{"formula": "wurtzite-structure GaN containing 16.7 at.% magnesium and 16.7 at.% zirconium relative to total cations", "case": "(0001) epitaxial film, biaxial strain of 0%, alloy modelled by one Ga32Mg8Zr8N48 SQS, spatially uniform P reversal passing through hexagonal BN-like layers", "xc": "HSE06 on r2SCAN+rVV10 geometries", "remark": "not checked against measurements", "energy barrier to polarisation reversal, ΔEb [meV per formula unit]": 337.0}
{"formula": "entrance-channel complex of the gas-phase IrCl(CO)2 + HI → IrHClI(CO)2 oxidative addition", "case": "spin singlet", "xc": "ωB97M-V//ωB97X-D3(BJ)", "remark": "not checked against measurements", "enthalpy change from the free reactants at 298 K [kJ/mol]": -74.8}